Simulation summary

With r²SCAN on r²SCAN+rVV10 geometries, we obtain for a C atom (bonded to 2 H, O and C) of intact adsorbed BuOH on dried amorphous SiO2, with strained, exposed Si and 1.4 free OH per nm² (coverage 0.69 per nm²) (remark: one small patch, and a learned potential made the glass; the surface is metastable, as it has a lower form) a ground-state Bader charge of C of 0.38 e, a final-state Bader charge of C, including the core-hole charge of -0.58 e and an adsorbate Bader electron gain in the core-hole state (overstates charge transfer) of 0.12.